{"compound": "MoN (molybdenum mononitride)", "space_group": "Pnma", "system": "vacancy-mediated migration of aluminum, replacing molybdenum, paired with a molybdenum vacancy, with b < c < a", "method": "r²SCAN", "remark": "a structure wasn't relaxed in its final electronic state", "QTAIM charge of Al in the ground-state configuration [e]": 2.51, "m_Al, lowest-energy state [μ_B]": 0.0, "defect relaxation volume in the ground state [Å^3]": -7.6, "closest Al-N contact in the lowest-energy structure [Å]": 2.01}